According to HSE06 hybrid DFT, Sr incorporated on the Zn sublattice (Sr_Zn) in ZnInGaO4 (R3m) (ordered cell, neutral defect) (remark: its small supercell probably lowers the symmetry) has a distance from Sr to O (the nearest O) of 2.24 Å, a stretching force constant between Sr and O (the nearest O) of 8.5 eV/Å², a distance from Sr to O (the 2nd to 4th nearest O) of 2.30 Å, a stretching force constant between Sr and O (the 2nd to 4th nearest O) of 6.9 eV/Å², a distance from Sr to O (the 5th nearest O) of 2.53 Å and a stretching force constant between Sr and O (the 5th nearest O) of 1.7 eV/Å².